Simulation summary

Fr2AgInCl6 (Fm-3m, #225) | GGA-PBEsol | mean atomic volume: 28.4 Å³ per atom